{"formula": "AlTi2W", "sg": "Fm-3m", "case": "neutral aluminum on the tungsten site, periodic cell with 32 atoms", "xc": "r2SCAN+SOC", "mean density of states in a window of roughly ±0.4 eV centred on E_F [states/eV per atom]": 0.532}